[r2SCAN meta-GGA] InHf3Bi5 [P6/mmm]: mass density = 9.931 g/cm³, mean NN distance = 3.160 Å, length of lattice vector a = 6.027 Å, c-axis length = 9.011 Å, mean distance between the hafnium site and the 10 closest atoms = 3.048 Å
[MS2] K3SeO4F [P-43m] (remark: doubtful): hole eff. mass (directional harmonic avg.) = 5.704 m₀
[PET-OMat-S (machine-learned potential)] YAgCuPb [F-43m]: formation energy per atom = -0.2 eV/atom
[EAM (force field)] Ni2Cu4Al9 intermetallic [P-3m1], at 15 GPa: V/N = 14 A^3/atom
[HISS+SOC] PdPt3Si4 [P-1], -3% uniaxial strain along [100]: computed band gap = 0.0 eV
[DFT (PBEsol)] NbCu3 intermetallic [Fm-3m]: formation energy per atom = 0.1 eV/atom
[HSE06 hybrid DFT] AgPd2Zn intermetallic [Fm-3m], started as Fm-3m: computed band gap = 0.0 eV
[r²SCANh] zircon-type scandium vanadate, -3.6% uniaxial strain along [001], other dimensions held: E_onset (α = 10 μm⁻¹) = 4.943 eV, R(589 nm) = 14.56 %, index of refraction n for 589 nm light = 2.234, extinction coefficient κ (λ = 589 nm) = 0.000, index of refraction n for 193 nm light = 2.473, extinction coefficient κ (λ = 193 nm) = 0.983
[B1WC] CsGeBiI6 [P312]: computed direct gap E_g,dir = 3.329 eV
[r2SCAN meta-GGA] V2Ni5Pd5 intermetallic [Pmmm], on the lattice of Nb2Ni5Pd5 (remark: doubtful): mean NN distance = 2.603 Å, mean distance between the vanadium site and the 12 closest atoms = 2.647 Å
[TM] MnRh2Ni6 [C2/m]: computed band gap = 0.0 eV
[r2SCAN meta-GGA] Ba5Mg intermetallic [P-62m]: formation energy per atom = 0.1 eV/atom
[HSE06 hybrid DFT] Zr3Ti3C2N4 [Pmm2]: computed band gap = 0.0 eV
[DFT (PBEsol)] Gd3Al5O12 [Ia-3d]: bulk modulus B = 178 GPa
[SCAN] GeSn6C [R3m]: average DOS within approximately ±0.2 eV of the Fermi level = 0.294 states/eV per atom
[r2SCAN meta-GGA] thortveitite-type scandium pyrogermanate, at 6 GPa: V/N = 12 A^3/atom